Simulation summary

[PET-OMat-S (machine-learned potential)] AgZn₂ScSe₄ (space group Pm) (remark: without LO-TO splitting): highest-frequency Γ mode without LO–TO splitting = 284 cm^-1
[SevenNet-l3i5 (machine-learned potential)] IrNi₆ (space group R3̄m) (remark: without LO-TO splitting): highest-frequency Γ mode without LO–TO splitting = 309 cm^-1
[MACE-MPA-0 (machine-learned potential)] ordered ZrW₀.₅Mo₀.₅ (space group P4mm) (remark: without LO-TO splitting): highest-frequency Γ mode without LO–TO splitting = 199 cm^-1
[vdW-DF-cx] SrMg6Al2 (space group P4/mmm) (remark: without LO-TO splitting): highest-frequency Γ mode without LO–TO splitting = 328 cm^-1
[PBEsol] MnMoRh2 (space group P4/mmm) (remark: not the ground state; without LO-TO splitting): highest-frequency Γ mode without LO–TO splitting = 270 cm^-1
[PBEsol] HgMnTe₂ (space group P3m1) (remark: not the ground state; without LO-TO splitting): highest-frequency Γ mode without LO–TO splitting = 186 cm^-1
[r2SCAN] tungsten disulfide, sheet, ε_biax = +0.5% in plane (remark: without LO-TO splitting): highest-frequency Γ mode without LO–TO splitting = 435 cm^-1
[SevenNet-l3i5 (machine-learned potential)] W5Al2C3 (space group R-3m) (remark: without LO-TO splitting): highest-frequency Γ mode without LO–TO splitting = 500 cm^-1
[PET-OMat-S (machine-learned potential)] VFeGa (space group I4mm) (remark: without LO-TO splitting): highest-frequency Γ mode without LO–TO splitting = 314 cm^-1
[PET-OMat-S (machine-learned potential)] Pb₄AsSbBr₂ (space group P2/m) (remark: without LO-TO splitting): highest-frequency Γ mode without LO–TO splitting = 134 cm^-1
[r2SCAN] Ag₇Cu (space group I4/mmm) (remark: without LO-TO splitting): highest-frequency Γ mode without LO–TO splitting = 176 cm^-1
[MACE-MPA-0 (machine-learned potential)] ordered NiSi₀.₅Ge₀.₅ (space group Fm3̄m), pressurized to 8 GPa (remark: without LO-TO splitting): highest-frequency Γ mode without LO–TO splitting = 250 cm^-1
[GFN1-xTB (tight binding)] BAl₄P₄As (space group I4̄) (remark: without LO-TO splitting): highest-frequency Γ mode without LO–TO splitting = 509 cm^-1
[PET-OMat-S (machine-learned potential)] SrCd5Se6 (space group C2/m) (remark: without LO-TO splitting): highest-frequency Γ mode without LO–TO splitting = 164 cm^-1
[HSE06+D3(BJ)] C16H4F6P2Se2 (space group P-1) (remark: without LO-TO splitting): highest-frequency Γ mode without LO–TO splitting = 3252 cm^-1
[PET-OMat-S (machine-learned potential)] MnCo₃Ni₁₂ (space group P4/mmm) (remark: without LO-TO splitting): highest-frequency Γ mode without LO–TO splitting = 282 cm^-1
[PBEsol] IrNi (space group Pm3̄m) (remark: without LO-TO splitting): highest-frequency Γ mode without LO–TO splitting = 241 cm^-1
[MACE-MPA-0 (machine-learned potential)] Ta₂Rh₂GaAl (space group P6̄m2) (remark: without LO-TO splitting): highest-frequency Γ mode without LO–TO splitting = 311 cm^-1
[PET-OMAD-S+D3(BJ) (machine-learned potential)] HgMg₂S₂Se (space group R3m) (remark: without LO-TO splitting): highest-frequency Γ mode without LO–TO splitting = 344 cm^-1
[PET-OMat-S (machine-learned potential)] NbMo₃C₄ (space group Fmm2) (remark: without LO-TO splitting): highest-frequency Γ mode without LO–TO splitting = 641 cm^-1
[SevenNet-l3i5 (machine-learned potential)] VNi₅ (space group F4̄3m) (remark: without LO-TO splitting): highest-frequency Γ mode without LO–TO splitting = 422 cm^-1
[PET-OMAD-S (machine-learned potential)] rhombohedral Lu₆MoO₁₂ (remark: without LO-TO splitting): highest-frequency Γ mode without LO–TO splitting = 718 cm^-1
[MACE-MPA-0 (machine-learned potential)] MgZr₃N (space group Pm3̄m) (remark: without LO-TO splitting): highest-frequency Γ mode without LO–TO splitting = 405 cm^-1
[PET-OMat-S (machine-learned potential)] Mo₃Al₄ (space group I4/mmm) (remark: without LO-TO splitting): highest-frequency Γ mode without LO–TO splitting = 340 cm^-1